Calculations on V_Ag^{0} in AlCuAg in Imm2 (27-atom cell) with LDA yield a DOS near E_F (about ±0.4 eV) of 0.248 states/eV per atom.

With WC, we obtain for C54 TiSi2 a DOS near E_F (about ±0.4 eV) of 0.362 states/eV per atom.

With PBEsol, we obtain for Hf substituting for Ti in TiSi in Cmmm (6.25% Hf) a DOS near E_F (about ±0.4 eV) of 0.590 states/eV per atom.

Calculations on C_N (site 2 of 3) in B4N3As in P3m1 (16.7% C) with LDA yield a DOS near E_F (about ±0.4 eV) of 0.092 states/eV per atom.

Calculations on V substituting for Ti in ZrTiSi2 in Pmn21 (1 in 8) with PBE yield a DOS near E_F (about ±0.4 eV) of 0.409 states/eV per atom.

With SCAN, we obtain for a neutral F interstitial in SnGe in F-43m (32-atom cell) (remark: doubtful) a DOS near E_F (about ±0.4 eV) of 0.123 states/eV per atom.

With LAK, we obtain for H_i^{0} in L12 InAg3 (32-atom cell) (remark: doubtful: the k-mesh, or the interpolation on it, may be too coarse) a DOS near E_F (about ±0.4 eV) of 0.263 states/eV per atom.

Calculations on V_Sn^{0} (4-fold site) in Sn2Si3C2Ge3 in Cm (30-atom cell) with LDA yield a DOS near E_F (about ±0.4 eV) of 0.209 states/eV per atom.

With PBEsol, we obtain for AlCuTi2 in P4/mmm a DOS near E_F (about ±0.4 eV) of 1.068 states/eV per atom and a maximum site-projected spin moment of 0.000 μB.

Calculations on V_In^{0} (next to 1 P and 3 Sb) in ordered InP0.5Sb0.5 in P3m1 (36-atom cell) with LDA (remark: doubtful) yield a DOS near E_F (about ±0.4 eV) of 0.200 states/eV per atom.

Calculations on a neutral V-on-Fe antisite in V2FePd in P4/mmm (32-atom cell) with PBE yield a DOS near E_F (about ±0.4 eV) of 1.140 states/eV per atom.

Calculations on a sheet of Mo3WSe2Te6 with rVV10 yield a DOS near E_F (about ±0.4 eV) of 0.309 states/eV per atom.

Calculations on Al4Hf2C5 in C2/m with r²SCAN yield a DOS near E_F (about ±0.4 eV) of 0.131 states/eV per atom.

Calculations on C_F in silver subfluoride (Ag2F) (25% C) with PBE+D3 (remark: doubtful) yield a DOS near E_F (about ±0.4 eV) of 0.384 states/eV per atom.

Calculations on NiAs-type CuSn with LDA yield a DOS near E_F (about ±0.4 eV) of 0.303 states/eV per atom.

With PBEsol, we obtain for NbSF2 in P4/mmm a DOS near E_F (about ±0.4 eV) of 0.460 states/eV per atom.